DFT results

A nitrogen–vacancy defect pair (NSe–VSe) in 2H-WSe$_2$ in P6$_3$/mmc, hexagonal (2H, lattice at experimental values, defect charge -1, symmetry C1) was studied in DFT (PBEsol) (remark: the ground state's spin is unsure), where its average distance between the defect N atom and 3 neighboring W atoms equals 2.009 angstrom.